* B4Mn2Ti (Immm, no. 71): r²SCAN B0 240 GPa